Calculated properties

| Crystal | System | Method | Remark | Mean initial-state O 1s core-level shift (CLS) in binding energy vs. the same atoms without the defect [eV] |
|---|---|---|---|---|
| low-density a-InGaZnO4 (ρ = 5.53 g/cm³) | 12 O atoms (those within 4 Å of the defect) at an O vacancy holding one H (charge -1; as H on metal; the missing O was bonded to 2 In, 1 Ga and 1 Zn; nearest metals Zn at 1.6 Å, In at 2.0 Å, In at 2.7 Å, Ga at 3.3 Å and Zn at 3.4 Å) | r²SCAN | not checked against measurements; a learned potential made the glass; metals trap two of the electrons, and in HSE06 such forms are almost never as stable as charge +1; includes a lasting rearrangement of the glass; without the cell's charged background, about 0.2 eV higher per unit of positive charge | -0.12 |